Computed values

According to HSE06 hybrid DFT, WSe₂ (2H, freestanding monolayer, 4% biaxial tension) with Mo in place of one W atom has a stable charge state at midgap Fermi level of 0.00 e and a sole stable charge state of 0.00 e.